Relaxed structures from a DFT study of an O vacancy near the interface of SiO2 on the polar faces of 4H-SiC (model 3)

They can include metastable forms and reference structures, such as a clean host or a free molecule. Learned potentials proposed many of the starting structures, and made any amorphous part.

A reaction's end (C91H10O61Si119), relaxed in HSE06:
281
Lattice="11.0972 0 0 -0.4268 11.089 0 -0.2774 0.1456 26.3739" pbc="T T T"
C 4.117 4.475 0.617
C 3.302 7.479 0.571
C 0.027 0.039 0.727
C 8.035 0.779 0.678
C 5.025 1.522 0.724
C 10.129 3.013 0.747
C 7.132 3.757 0.696
C 5.523 9.653 0.696
C 1.953 2.174 0.766
C 1.153 5.216 0.756
C 9.28 5.973 0.828
C 6.318 6.705 0.794
C 0.332 8.158 0.79
C 2.412 10.404 0.823
C 8.452 8.926 0.975
Si 9.771 1.26 1.282
Si 6.735 2.019 1.327
Si 3.709 2.739 1.263
Si 8.844 4.24 1.344
Si 5.843 4.973 1.32
Si 2.871 5.734 1.263
Si 5.024 7.944 1.311
Si 4.188 10.88 1.293
Si 0.727 3.493 1.355
Si -0.11 6.447 1.382
Si 8.012 7.187 1.448
Si 2.034 8.647 1.357
Si 10.198 9.422 1.383
Si 7.175 10.174 1.418
Si 1.616 0.526 1.619
C 9.728 1.265 3.206
C 6.724 2.013 3.214
C 3.716 2.751 3.182
C 0.744 3.491 3.243
C 8.85 4.225 3.235
C 5.853 4.968 3.209
C 2.884 5.724 3.178
C 5.009 7.937 3.208
C 4.162 10.88 3.207
C -0.101 6.45 3.263
C 8.002 7.179 3.306
C 2.039 8.656 3.251
C 10.168 9.413 3.276
C 7.152 10.167 3.281
C 1.606 0.529 3.409
Si 8.438 2.496 3.847
Si 5.43 3.245 3.831
Si 2.455 3.996 3.836
Si 4.581 6.209 3.838
Si 6.291 0.294 3.869
Si 3.336 1.036 3.891
Si 0.308 1.783 3.91
Si 10.561 4.727 3.873
Si 7.567 5.451 3.874
Si 1.609 6.936 3.871
Si 9.721 7.685 3.896
Si 6.718 8.424 3.876
Si 3.738 9.161 3.865
Si 0.759 9.87 3.939
Si 8.877 10.642 3.883
C 8.435 2.499 5.744
C 5.438 3.246 5.728
C 2.46 3.994 5.737
C 4.585 6.208 5.735
C 6.293 0.288 5.757
C 3.323 1.035 5.775
C 0.318 1.778 5.789
C 10.569 4.731 5.764
C 7.572 5.456 5.76
C 1.61 6.943 5.764
C 9.72 7.687 5.783
C 6.715 8.42 5.762
C 3.735 9.165 5.76
C 0.757 9.89 5.815
C 8.869 10.637 5.773
Si 1.607 0.542 6.405
Si 9.712 1.274 6.389
Si 6.72 2.014 6.359
Si 3.737 2.764 6.372
Si 0.756 3.505 6.389
Si 8.862 4.23 6.369
Si 5.86 4.972 6.361
Si 2.885 5.714 6.379
Si -0.096 6.456 6.394
Si 8.005 7.189 6.376
Si 5.009 7.928 6.379
Si 2.038 8.661 6.411
Si 10.143 9.406 6.419
Si 7.153 10.142 6.379
Si 4.165 10.885 6.389
C 6.719 2.012 8.238
C 8.872 4.238 8.247
C 5.858 4.976 8.243
C 1.602 0.545 8.299
C 9.716 1.272 8.263
C 3.731 2.764 8.252
C 0.761 3.505 8.277
C 2.881 5.717 8.268
C -0.09 6.467 8.283
C 8.013 7.194 8.257
C 5.006 7.925 8.264
C 2.033 8.667 8.3
C 10.145 9.412 8.307
C 7.156 10.133 8.263
C 4.159 10.883 8.268
Si 7.155 3.746 8.839
Si 10.988 0.05 8.934
Si 8.008 0.775 8.864
Si 5.001 1.529 8.872
Si 2.039 2.274 8.92
Si 10.147 2.994 8.879
Si 4.149 4.481 8.89
Si 1.179 5.231 8.915
Si 9.299 5.971 8.884
Si 6.306 6.705 8.87
Si 3.303 7.431 8.925
Si 0.328 8.188 8.949
Si 8.443 8.907 8.923
Si 5.443 9.65 8.885
Si 2.454 10.394 8.918
C 8.002 0.763 10.733
C 7.161 3.749 10.699
C 6.316 6.71 10.744
C 10.98 0.06 10.842
C 4.991 1.529 10.753
C 2.043 2.284 10.827
C 10.148 2.986 10.755
C 4.141 4.484 10.78
C 1.174 5.237 10.813
C 9.318 5.978 10.767
C 3.295 7.428 10.832
C 8.455 8.898 10.834
C 5.44 9.644 10.767
C 2.451 10.401 10.81
C 0.335 8.205 10.867
Si 6.72 2.016 11.276
Si 8.881 4.241 11.309
Si 5.872 4.98 11.299
Si 1.603 0.555 11.437
Si 9.665 1.288 11.427
Si 0.737 3.512 11.411
Si 8.022 7.152 11.434
Si 5.021 7.914 11.385
Si 7.153 10.132 11.38
Si 4.168 10.886 11.385
Si 3.759 2.775 11.466
Si 2.869 5.698 11.474
Si -0.087 6.474 11.464
Si 2.048 8.693 11.492
Si 10.148 9.433 11.514
C 6.714 1.995 13.083
C 8.91 4.255 13.13
C 5.855 4.987 13.112
C 1.604 0.592 13.318
C 0.708 3.522 13.29
C 5.027 7.881 13.256
C 7.14 10.107 13.252
C 4.187 10.882 13.265
C 9.608 1.302 13.351
C 3.795 2.784 13.441
C 2.863 5.678 13.431
C -0.061 6.49 13.383
C 8.027 7.104 13.358
C 2.081 8.725 13.426
C 10.154 9.462 13.473
Si 6.321 0.33 13.755
Si 0.237 1.8 13.838
Si 8.28 2.655 13.849
Si 6.74 8.35 13.831
Si 3.36 1.026 13.907
Si 5.649 3.301 13.876
Si 10.514 4.764 13.89
Si 7.534 5.262 13.87
Si 4.632 6.139 13.851
Si 2.389 3.915 14.032
Si 1.652 7 14.035
Si 9.713 7.685 14.009
Si 3.857 9.161 13.955
Si 8.775 10.661 13.988
Si 0.807 9.997 14.063
C 7.16 3.728 15.09
O 6.436 0.541 15.369
O 0.087 1.881 15.449
O 3.422 0.852 15.528
O 10.217 4.845 15.524
O 4.856 5.939 15.46
H 9.693 7.657 15.491
O 6.71 8.252 15.455
O 4.233 9.138 15.585
O 8.453 10.676 15.62
O 2.053 3.64 15.664
O 1.78 7.206 15.671
O 1.017 10.253 15.707
H 7.162 3.722 16.174
Si 7.1 11.094 16.428
Si 1.016 2.658 16.51
Si 5.555 8.739 16.477
Si 2.4 0.18 16.581
Si 10.533 4.902 17.107
Si 4.718 6.043 17.054
Si 1.881 6.774 17.228
O 1.704 1.455 17.323
O 6.302 9.944 17.264
O 7.88 1.209 17.422
O 0.022 3.448 17.51
O 0.605 5.895 17.505
O 3.187 5.88 17.481
O 5.223 7.525 17.489
O 5.517 4.851 17.767
O 2.736 10.555 17.798
O 9.359 5.508 18.05
O 1.862 7.867 18.421
Si 7.593 1.659 18.919
O 7.049 3.176 18.993
Si 5.75 4.117 19.183
Si 9.665 6.336 19.44
O 10.543 7.713 19.402
Si 2.609 10.565 19.409
O 4.49 3.211 19.638
O 6.522 0.687 19.661
O 8.999 1.56 19.713
Si 0.948 8.255 19.715
O 1.19 9.864 19.826
O 3.856 9.65 19.906
O 3.097 0.969 20.044
O 8.211 6.751 19.979
O 6.03 5.257 20.288
O 10.467 5.31 20.414
O 5.917 7.915 20.456
Si 6.805 6.599 20.738
Si 3.869 2.206 20.756
Si 4.809 8.956 21.007
O 1.394 7.672 21.174
Si 6.297 0.616 21.275
Si 9.057 1.746 21.307
O 9.356 3.273 21.643
O 5.054 1.567 21.66
O 2.93 3.059 21.746
O 5.601 10.179 21.738
Si 10.35 4.519 21.811
O 7.638 1.244 21.933
O 10.209 0.871 22
O 3.869 8.105 21.995
O 2.765 5.699 22.09
O 7.123 6.423 22.317
Si 2.511 7.288 22.283
O 0.679 4.114 22.43
Si 2.282 4.248 22.618
O 9.6 5.448 22.871
O 8.936 9.665 22.874
Si 9.567 11.102 23.332
Si 8.221 6.027 23.42
O 2.136 7.621 23.86
O -0.098 11.129 24.079
O 2.703 4.171 24.196
O 8.741 7.334 24.183
Si 8.416 8.884 24.204
O 8.944 0.561 24.438
O 7.59 5.089 24.548
O 6.85 8.998 24.625
O 6.246 0.194 24.729
O 7.416 2.526 24.674
O 5.254 3.94 24.662
O 4.226 8.971 24.653
O 4.149 6.315 24.762
Si 3.299 7.682 25.043
Si 3.928 4.741 25.118
Si 7.588 1.018 25.192
Si 6.77 3.885 25.221
H 9.355 9.417 25.184
Si 5.515 9.754 25.222
Si 0.837 0.411 25.557
O 1.374 1.977 25.735
O 1.756 10.56 25.782
H 4.75 1.652 26.001
H 9.883 3.191 26.024
H 0.814 5.352 26.032
H 8.995 6.17 26.112
H 6.116 6.86 26.075
H 0.059 8.289 26.067
H 8.12 9.052 26.28
